Calculated properties

Within ωB97M-V//ωB97X-D3(BJ), gaseous Ni(CO)2(thf) (name: dicarbonyl(tetrahydrofuran)nickel) is found to have a contribution of carbon 2p atomic orbitals to the molecular orbital holding the excess electron in the dissociated anion of 65 %, a contribution of oxygen 2p atomic orbitals to the molecular orbital holding the excess electron in the dissociated anion of 22 %, a contribution from outside the free atoms' occupied shells to the added electron's orbital in the fragmented anion of 13 % and a √⟨r²⟩ for the orbital holding the added electron in the fragmented anion of 2.4 Å. HfO2, tetragonal, S.G. P42/nmc, cation sites 3.12% Y and 3.12% Nb (fully relaxed, single Hf30YNbO64 SQS) was studied in HSE06 on r2SCAN+rVV10 geometries (remark: not checked against measurements), where its computed band gap (counting any defect levels) equals 5.0 eV.